Computed values

hydroxylated (101) face of α-cristobalite SiO2 with 4.9 OH nm⁻² present as single silanols, band of the bend of OH bonded to Si (mixed with the Si-O stretch of OH bonded to Si; the 4th highest in wavenumber of 4 such; one mode per cell) at the reacting site after the step O-H* + Si(nPr)(OMe)3 → O-Si(nPr)(OMe)2* + MeOH, cell covering 1.6 square nanometres by r²SCAN+rVV10 (remark: the product may have lower forms) => fraction of the band's vibrational character from the assigned motion 30 %
a single Sn adatom at a close-packed step of Ta(110) by transition-state theory on RPBE with PBEsol's prefactor (remark: the same calculation in r2SCAN+rVV10 missed its lab check on barriers) => Γ_hop per path on the terrace at 25 °C 3.9e+08 s⁻¹, Γ_hop per path on the terrace at 100 °C 2e+09 s⁻¹, Γ_hop per path on the terrace at 250 °C 1.3e+10 s⁻¹, Γ_hop per path on the terrace at 400 °C 3.7e+10 s⁻¹